{"compound": "rhombohedral Bi2Sr3Se6", "space_group": "R-3m", "system": "-1.5% uniaxial strain along [1-100]", "method": "r2SCAN+D3(BJ)", "wavenumber of the lowest-lying optical phonon at the Brillouin zone centre (negative if imaginary) [cm-1]": 22.81}
{"compound": "trigonal Al2GaY3N6", "space_group": "P3m1", "method": "GW (G0W0 from PBEsol)", "theoretical lowest direct bandgap [eV]": 3.182}
{"compound": "BeNbOsGa", "space_group": "F-43m", "method": "LAK", "ΔEf [eV per atom]": -0.24}
{"compound": "rhombohedral Mg5SSe3Te", "space_group": "R3m", "method": "r2SCAN+rVV10", "remark": "doubtful: it includes the strain energy of another functional's geometry", "ΔEf [eV per atom]": -1.39}
{"compound": "ScTiCuGa", "space_group": "P4mm", "method": "PBEsol", "remark": "without LO-TO splitting", "highest phonon wavenumber at q = 0 (without LO–TO splitting) [cm-1]": 249}
{"compound": "tetragonal BaLiSeH", "space_group": "P4/nmm", "method": "mBEEF", "theoretical bandgap [eV]": 2.72}
{"compound": "tetragonal B2CSe", "space_group": "I-42d", "system": "on the lattice of B2CS", "method": "M05", "theoretical lowest direct bandgap [eV]": 2.145}
{"compound": "orthorhombic IrNiRu2Sr2As4", "space_group": "C222", "system": "-1.2% biaxial strain in the (010) plane", "method": "r²SCAN", "wavenumber of the lowest-lying optical phonon at the Brillouin zone centre (negative if imaginary) [cm-1]": 39.04}
{"compound": "Y2ScRh3Ni6", "space_group": "C2/m", "method": "r²SCAN", "volumetric mass density [g/cc]": 8.510, "⟨dNN⟩ [Å]": 2.653, "a-axis length [Å]": 9.517, "b lattice parameter [Å]": 5.423, "cell length c [Å]": 6.683, "conventional unit cell angle β [°]": 91.02}
{"compound": "Mg2Al2O5", "space_group": "Ima2", "method": "PBEsol", "remark": "without LO-TO splitting", "highest phonon wavenumber at q = 0 (without LO–TO splitting) [cm-1]": 816}
{"compound": "trigonal Ga7InSe6S2", "space_group": "P3m1", "method": "r2SCAN+D3(BJ)", "wavenumber of the lowest-lying optical phonon at the Brillouin zone centre (negative if imaginary) [cm-1]": 12.49}
{"compound": "Li2CdGeSe2Te2", "space_group": "C2", "method": "HSE06", "theoretical lowest direct bandgap [eV]": 1.964}
{"compound": "tetragonal MgRb2SiSe4", "space_group": "I-42m", "system": "on the lattice of Rb2MgSiS4", "method": "r²SCAN", "theoretical bandgap [eV]": 3.33}
{"compound": "orthorhombic FeMn2B2", "space_group": "Cmmm", "method": "PET-OMat-S (machine-learned potential)", "mean atomic volume [Å³/atom]": 9.0}
{"compound": "rhombohedral TaLaCa2Se6", "space_group": "R-3", "method": "PBEsol", "remark": "doubtful", "mean clamped-ion dielectric constant": 11.11, "polarization-averaged long-wavelength refractive index": 3.334}
{"compound": "SrV2PdSe8", "space_group": "P-3", "method": "PBEsol", "remark": "without LO-TO splitting", "highest phonon wavenumber at q = 0 (without LO–TO splitting) [cm-1]": 388}